DFT results

According to LDA (VWN), trigonal TiVS₃Se (P3m1, no. 156) (constrained to the TiMoS₃Se lattice) has a density of states within about 0.2 eV of the Fermi level of 0.631 states/eV per atom, a spin polarisation near the Fermi level of -14.94 % and a largest spin moment on one atom of 0.304 μB.